We ran rev-vdW-DF2 on Ba2ZrTiO6 (P4/mmm) (under 4 GPa pressure) (remark: doubtful) and found that its hole mass (harmonic mean over directions) is 1.167 m_e.